Simulation summary

CsGa₂H₈Na [R-3]; HSE06; theoretical VBM–CBM gap 6.23 eV
B₂O₆PaSr [R-3]; HSE06; theoretical VBM–CBM gap 3.02 eV
Ba₆Cl₃RhS₂ [C2/m]; HSE06; theoretical VBM–CBM gap 0.00 eV
CuSbSe [Pnma]; HSE06; theoretical VBM–CBM gap 0.49 eV
SrNi2TeO6 [R3]; HSE06; theoretical VBM–CBM gap 3.58 eV
AgCuS₄Sn₂ [Fmm2]; HSE06; theoretical VBM–CBM gap 0.00 eV
EuHfO₃ [Imma]; HSE06; theoretical VBM–CBM gap 2.18 eV
Ce₂Mn₂O₇Ra [I4/mmm]; HSE06; theoretical VBM–CBM gap 0.00 eV
BrClF₈Rb₂ [Immm]; HSE06; theoretical VBM–CBM gap 5.08 eV
Ni₂SnTi [P6₃/mmc]; HSE06; theoretical VBM–CBM gap 0.00 eV; vs experiment: Ni2SnTi (Heusler, Fm-3m): band gap = 0 eV (a metal, no gap)
CsPbPS4 [Pnma]; HSE06; theoretical VBM–CBM gap 3.20 eV
K₃O₆PmTm₂ [C2/m]; r2SCAN (remark: 4f levels left out); theoretical VBM–CBM gap 4.42 eV